{"formula": "Sr2O5I", "sg": "C2", "case": "(001) surface, 16.9 Å film", "xc": "BEEF-vdW", "remark": "doubtful: it includes the strain energy of another functional's geometry", "surface energy per unit area [J/m²]": 0.52}
{"formula": "Y3FeAl3Sn2", "sg": "P-62m", "case": "(10-10) face, t_film = 18.6 Å", "xc": "HSEsol", "remark": "doubtful: it includes the strain energy of another functional's geometry", "surface energy per unit area [J/m²]": 1.28}
{"formula": "PtTe", "sg": "P42/mmc", "case": "(101) face, t_film = 3.4 Å", "xc": "PET-OMAD-S (machine-learned potential)", "surface energy per unit area [J/m²]": 0.71}
{"formula": "Ba2NiZn", "sg": "R3m", "case": "(11-20) surface, 6.5 Å film", "xc": "SevenNet-0 (machine-learned potential)", "surface energy per unit area [J/m²]": 0.36}